Computed values

r2SCAN+rVV10 predicts that Fm-3m ScS(100) on P-3m1 ZrSe2(0001) (remark: this method failed a lab check: work of separation) has a work per unit area to separate the interface into two free surfaces of 0.78 J/m^2.
r2SCAN+rVV10 with HSE06 band edges predicts that a tetragonal CuGaSe2 (103)/tetragonal CuInSe2 (103) junction, lattice match 2 (remark: not checked against measurements) has a ΔEv (CuGaSe2 relative to CuInSe2) of 0.01 eV and a ΔEc (CuGaSe2 relative to CuInSe2) of 0.63 eV.
r2SCAN+rVV10 gives an orthorhombic FeAl6 (111)/cubic LaPb3 (100) junction a work per unit area to separate the interface into two free surfaces of 1.81 J/m^2, a shortest distance across the interface of 2.75 Å and a work function of FeAl6 minus that of LaPb3 of 0.98 eV.
r2SCAN predicts that crystalline Cu on amorphous HfO2 with 4.5 O/nm² between them (remark: a learned potential made the glass; this method failed its lab check) has an effective work function of the metal on the dielectric of 5.719 eV.